Hg2MgO4Zn [P-1]
functional: LDA (VWN)
remark: doubtful: it includes the strain energy of another functional's geometry
E_mix (ref. MgHgO2 and ZnHgO2, both C2/c): 0.766 meV atom⁻¹